oxygen vacancy (V_O) close to the interface between amorphous Al2O3 and amorphous SiO2 (1.2 Å into the amorphous Al2O3 from interface 1) was studied in TASK (remark: one site in one model; a metastable level in HSE06; includes a wider rearrangement of the stack; the same calculation in HSE06 missed its lab check), where its transition level above valence band of amorphous Al2O3 (+1/0) equals 3.59 eV.